DFT results

Formula & Space group & Case & Theory & Remark & Result \\
\hline
MoZn3 & Pm-3m & neutral point defect C_{i}, supercell size: 32 atoms & r2SCAN meta-GGA & - & largest host-atom relaxation distance 0.151 angstrom \\
Ca2MgSbBi & Cmc2_1 & - & HSE06 hybrid DFT & - & a-axis length 4.697 angstrom; b 17.65 angstrom; length of lattice vector c 7.383 angstrom; mass density 4.723 g/cm^3; mean distance to the closest neighbouring atom 3.012 angstrom; closest atom–atom distance 2.852 angstrom \\
Ba4NiSbO8 & Cmmm & neutral point defect V_{O} (next to 1 Sb), supercell size: 28 atoms & DFT (PBEsol) & - & total spin moment per cell 1.999 μ_B; highest spin magnetic moment among all atomic sites 0.825 μ_B \\
MgWRh2 & P4/mmm & (1 1 0) face, 4.0 Å thick film & DFT (PBEsol) & - & electronic density of states near the Fermi level (within about 0.2 eV) 0.861 states/eV per atom \\
Hf2Zr2NbS10 & P3m1 & point defect P_{S} (site 4 of 10), 1 in every 30 substituted & r2SCAN meta-GGA & doubtful: it includes the strain energy of another functional's geometry & substitution energy 2.94 eV \\
ScCu3Ga2 & P6_3/mmc & (10-10) face, 7.2 Å thick film & MACE-MPA-0 (machine-learned potential) & - & surface energy per unit area 1.24 J m-2 \\
HfCl2Br2 & P2/c & - & optB88-vdW & - & computed widest band gap in the vicinity of the Fermi level 3.222 eV; computed energy gap between occupied and unoccupied states 3.222 eV \\
SnGe5Si2 & I-4 & - & SevenNet-0 (machine-learned potential) & - & compression modulus 54 GPa \\
SnGeSi6 & Pmm2 & neutral point defect V_{Si} (site 3 of 6), supercell size: 32 atoms & HSE06 hybrid DFT & - & computed energy gap between occupied and unoccupied states 0.000 eV \\
TaNbC2 & P-1 & neutral point defect V_{C} (site 1 of 5), supercell size: 32 atoms & r2SCAN meta-GGA & - & electronic density of states near the Fermi level (within about 0.4 eV) 0.343 states/eV per atom \\
NbCo2 & P6_3/mmc & (10-10) face, 12.2 Å thick film & HSE06 hybrid DFT & doubtful: it includes the strain energy of another functional's geometry & surface energy per unit area 2.44 J m-2 \\
SrSc2In3 & P4/mmm & (1 0 1) face, 6.9 Å thick film & r2SCAN meta-GGA & - & work function 3.46 eV \\